Computed values

When TlGdMnS₃ (No. 63) is calculated with r2SCAN+rVV10, the hole mass (along b) is 1.3 m_e, the hole mass (along a) is 1.5 m_e and the hole mass (along c) is 2.0 m_e.
We ran r²SCAN on Nb6WMo5 (Immm) and found that its bulk modulus is 229 GPa.
We ran r²SCAN on HfMo2Ga2 (P4/mbm) and found that its interband ε2 (3 eV) is 19 and its interband ε2 (5 eV) is 11.
We ran r2SCAN+rVV10 on C16H20Cl2NiO10 (P-1) and found that its electrons per atom (filled shells, Ni 3d) is 8.2, its band centre from the valence band top (filled shells, Ni 3d) is -1.23 eV, its electrons per atom (filled shells, H 1s) is 0.6, its band centre from the valence band top (filled shells, H 1s) is -6.60 eV, its electrons per atom (filled shells, C 2p) is 2.6 and its band centre from the valence band top (filled shells, C 2p) is -5.28 eV.
We ran r²SCAN on Y₂Pd₃Zn₅ (No. 15) and found that its states at the Fermi level is 0.39 per eV per atom.
We ran r2SCAN+rVV10 on K₂LiGaBi₂ (No. 72) and found that its hole mass (along a) is 0.28 m_e, its hole mass (along c) is 0.48 m_e and its hole mass (along b) is 30 m_e.
When Y₃SbSe (No. 62) is calculated with r2SCAN+rVV10, the resistivity times mean free path along worst axis is 80.9 ×10⁻¹⁶ Ω m².
When Hf₂RhGe₂ (No. 127) is calculated with r²SCAN, the volume is 17.1 Å³/atom.
We ran r²SCAN on Fe5Rh (P4/mmm) and found that its absorption of a small sphere in water (400 to 700 nm) is 12 μm²/μm³ and its absorption of a small sphere in water (700 to 1350 nm) is 5.6 μm²/μm³.
We ran r2SCAN+rVV10 on Cs₂NiCrS₄ (No. 70) and found that its volume is 27.2 Å³/atom.
When Nb₃V₂Si₃ (No. 193) is calculated with r²SCAN, the density is 6.56 g/cm³.
We ran r2SCAN+rVV10 shifted to the HSE06 gap on Na₂CaPbBr₆ (No. 146) and found that its refractive index at long wavelengths is 1.88, its electronic permittivity is 3.52, its refractive index at 589 nm is 1.93, its birefringence at long wavelengths is 0.013, its birefringence at 589 nm is 0.014 and its Abbe number is 22.
We ran r2SCAN+rVV10 on C13H9N5O5Zn (C2/c) and found that its electron mass (at 2° from c) is 3.1 m_e and its electron mass (along b) is 28 m_e.
When Li₅CrCl₈ (No. 65) is calculated with r2SCAN+U, the mean Bader charge (Li) is 0.91 e, the mean Bader charge (Cr) is 1.66 e and the mean Bader charge (Cl) is -0.78 e.
When Ca2NiPd4As3 (P-4m2) is calculated with r²SCAN, the net magnetic moment is 0.00 μB/atom.
We ran r2SCAN+rVV10 on YAsTe (No. 62) and found that its elastic constant (C11) is 96.6 GPa, its elastic constant (C12) is 40.8 GPa, its elastic constant (C13) is 39.1 GPa, its elastic constant (C22) is 128 GPa, its elastic constant (C23) is 46.6 GPa and its elastic constant (C33) is 108 GPa.